With PBEsol, we obtain for CdSn3Se4 (space group #166) a computed E_gap of 0.00 eV.

With HSE06, we obtain for Va_{Cu}^0 in V3PdCu (space group #107) (25-atom supercell, referenced to the pure elements) (remark: doubtful: it includes the strain energy of another functional's geometry) a formation energy of 1.27 eV.